Computed values

According to BEEF-vdW, hafnium titanium platinum sulfide (HfTiPtS$_6$) in P3m1, no. 156 (remark: doubtful) has a hole effective mass m$_h$* harmonically averaged over directions of 0.265 mₑ.

At the PBEsol0 level, Ca2TeH2 in I4/mmm shows a calculated band gap E$_g$ of 2.46 eV.

At the r²SCAN level, CoPtGe2Si2 in R-3m shows a phonon-induced electrical resistivity parallel to the basal plane at 300 K of 18.45 μΩ-cm, a c-axis electron-phonon resistivity at 300 K of 29.73 μΩ-cm, an EPC constant λ of 0.425 and an average distance an electron travels between collisions at 300 K of 8.888 nm.

According to GGA-PBEsol, ordered Mo$_{1.5}$W$_{0.5}$IrCu in C222, no. 21 has a bulk modulus B$_0$ of 284 GPa.

According to HSE, AlBP$_2$ in P3m1, no. 156 has a calculated direct band gap of 2.150 eV.

According to GW (G₀W₀@HSE06), Ge$_2$Si in P3m1, no. 156 (-2.25% biaxial strain in the (0001) plane) has a calculated band gap E$_g$ of 0.90 eV.

According to GGA-PBEsol, the Fe-Cu-Al compound FeCu$_2$Al$_4$ in I4/mmm, no. 139 has a DOS within ~0.2 eV of E$_F$ of 0.468 states/eV per atom, a polycrystalline shear modulus in the Voigt-Reuss-Hill approximation of 75.37 GPa, a Young's modulus E in the Hill approximation of 189.4 GPa, an elastic tensor component C$_{11}$ of 243.1 GPa, an elastic tensor component C$_{12}$ of 49.86 GPa and an elastic tensor component C$_{13}$ of 89.96 GPa.

According to HSE, ordered Sn$_{0.5}$Ge$_{0.5}$S$_{0.75}$Se$_{0.25}$ in Cm, no. 8 has a calculated band gap E$_g$ of 0.21 eV.